Calculated properties

MnFe3Co3Pt (space group Pmm2), 1 + 1 superlattice; DFT-PBEsol; average bond length from Co to its 8 closest atoms 2.475 Å